Calculated properties

Task: estimate the vdW-DF-C09 result for Au$_2$AgZn [C2/m, #12].
Answer: electronic density of states near the Fermi level (within about 0.2 eV) 0.278 states/eV per atom, mean Fermi velocity ⟨v$_F$⟩ 10.95 10⁵ m/s, direction-averaged ω$_p$ 8.120 eV and orientation-averaged ρλ product 9.326 10⁻¹⁶ Ω m²

Task: estimate the optPBE-vdW result for Zr3Cu3SiGe2 [P-62m].
Answer: electronic density of states near the Fermi level (within about 0.2 eV) 0.595 states/eV per atom

Q: What does r2SCAN+rVV10 give for D022 Ni$_3$Al?
A: The electronic density of states near the Fermi level (within about 0.2 eV) is 1.275 states/eV per atom and the mean Fermi velocity ⟨v$_F$⟩ is 1.843 10⁵ m/s.

Task: estimate the PBEsol+SOC result for ZrRh$_2$Ga [I4/mmm, #139].
Answer: electronic density of states near the Fermi level (within about 0.2 eV) 0.292 states/eV per atom and mean Fermi velocity ⟨v$_F$⟩ 6.436 10⁵ m/s

Task: estimate the DFT-r2SCAN result for C15b Laves phase CaMgNi$_4$.
Answer: electronic density of states near the Fermi level (within about 0.2 eV) 1.039 states/eV per atom

Task: estimate the DFT-PBEsol result for FeB-type TiSi.
Answer: electronic density of states near the Fermi level (within about 0.2 eV) 0.298 states/eV per atom

Task: estimate the DFT-PBEsol result for Au2GeSe2Te [Imm2].
Answer: electronic density of states near the Fermi level (within about 0.2 eV) 0.200 states/eV per atom

Task: estimate the SCAN+rVV10 result for ε-Ag$_3$Sn (+2% biaxial strain in the (001) plane, other dimensions held).
Answer: electronic density of states near the Fermi level (within about 0.2 eV) 0.248 states/eV per atom, strain energy per atom 10.07 meV per atom and average in-plane stress (tensile positive) 3.890 GPa

Task: estimate the DFT-PBEsol result for beta-Sn [I4$_1$/amd, #141] (+1% biaxial strain in the (110) plane).
Answer: electronic density of states near the Fermi level (within about 0.2 eV) 0.476 states/eV per atom, mean Fermi velocity ⟨v$_F$⟩ 12.59 10⁵ m/s, direction-averaged ω$_p$ 8.993 eV, orientation-averaged ρλ product 8.469 10⁻¹⁶ Ω m², strain energy per atom 1.655 meV per atom and average in-plane stress (tensile positive) 0.984 GPa

Task: estimate the DFT-r2SCAN result for YNbP$_2$ [R$\bar{3}$m, #166] (on the lattice of YHfP2).
Answer: electronic density of states near the Fermi level (within about 0.2 eV) 0.399 states/eV per atom, mean Fermi velocity ⟨v$_F$⟩ 4.286 10⁵ m/s, direction-averaged ω$_p$ 3.325 eV, basal-plane Drude plasma energy ħω_p 3.533 eV, c-axis unscreened plasma energy 2.867 eV and orientation-averaged ρλ product 20.73 10⁻¹⁶ Ω m²

Task: estimate the WC result for LuCo2Ge2 [I4/mmm].
Answer: electronic density of states near the Fermi level (within about 0.2 eV) 0.586 states/eV per atom

Task: estimate the rev-vdW-DF2 result for Sc$_3$Ru$_2$Cu [P4/mmm, #123].
Answer: electronic density of states near the Fermi level (within about 0.2 eV) 0.590 states/eV per atom

Q: What does rev-vdW-DF2 give for BaSb2O6 [P4/mmm]?
A: The electronic density of states near the Fermi level (within about 0.2 eV) is 0.242 states/eV per atom.

Q: What does HSE12s give for LuPdCuSn [F$\bar{4}$3m, #216]?
A: The electronic density of states near the Fermi level (within about 0.2 eV) is 0.236 states/eV per atom, the mean Fermi velocity ⟨v$_F$⟩ is 7.837 10⁵ m/s, the G$_H$ is 32.70 GPa, the E$_{VRH}$ is 89.04 GPa, the elastic stiffness constant C$_{11}$ is 129.4 GPa and the elastic stiffness constant C$_{12}$ is 96.14 GPa.

Q: What does r2SCAN+D3(BJ)-ATM give for SrCuGe [P63/mmc] (+1.6% biaxial strain in the (11-20) plane)?
A: The electronic density of states near the Fermi level (within about 0.2 eV) is 0.672 states/eV per atom, the strain energy per atom is 3.615 meV per atom and the average in-plane stress (tensile positive) is 1.532 GPa.

Task: estimate the LDA (VWN) result for La2GaSn2Ge [P-6m2].
Answer: electronic density of states near the Fermi level (within about 0.2 eV) 0.577 states/eV per atom

Q: What does DFT-PBEsol give for famatinite-type Cu$_3$AsSe$_4$ (-0.8% uniaxial strain along [001])?
A: The electronic density of states near the Fermi level (within about 0.2 eV) is 0.331 states/eV per atom, the strain energy per atom is 0.184 meV per atom and the σ (uniaxial, tension positive) is -0.333 GPa.

Task: estimate the BLYP result for CaZnGa$_2$Al [I$\bar{4}$m2, #119] (+3% biaxial strain in the (001) plane, other dimensions held).
Answer: electronic density of states near the Fermi level (within about 0.2 eV) 0.286 states/eV per atom, strain energy per atom 11.67 meV per atom and average in-plane stress (tensile positive) 2.795 GPa

Task: estimate the r2SCAN+D4 result for KNa$_2$Hg$_3$SbP [R3m, #160] (on the lattice of KNa2Au3SbP).
Answer: electronic density of states near the Fermi level (within about 0.2 eV) 0.604 states/eV per atom

Q: What does r2SCAN+rVV10 give for MgMnCo2 [P4/mmm] (-0.75% biaxial strain in the (001) plane)?
A: The electronic density of states near the Fermi level (within about 0.2 eV) is 0.791 states/eV per atom, the mean Fermi velocity ⟨v$_F$⟩ is 2.507 10⁵ m/s, the spin polarization near E$_F$ is -5.57 %, the largest atomic spin magnetic moment is 2.529 Bohr magnetons, the strain energy per atom is 0.904 meV per atom and the average in-plane stress (tensile positive) is -1.801 GPa.

Q: What does DFT-HSE06 give for WVGeSi$_3$ [Amm2, #38]?
A: The electronic density of states near the Fermi level (within about 0.2 eV) is 0.260 states/eV per atom.

Task: estimate the AM05 result for TiNbMoCu [F-43m] (+0.5% biaxial strain in the (001) plane).
Answer: electronic density of states near the Fermi level (within about 0.2 eV) 0.997 states/eV per atom, mean Fermi velocity ⟨v$_F$⟩ 3.393 10⁵ m/s, strain energy per atom 0.299 meV per atom and average in-plane stress (tensile positive) 0.799 GPa

Q: What does TASK give for CuGeP$_2$ [I$\bar{4}$2d, #122] (-1% biaxial strain in the (001) plane)?
A: The electronic density of states near the Fermi level (within about 0.2 eV) is 0.467 states/eV per atom.

Q: What does BEEF-vdW give for BaCuSnGe$_2$ [I4mm, #107]?
A: The electronic density of states near the Fermi level (within about 0.2 eV) is 0.302 states/eV per atom.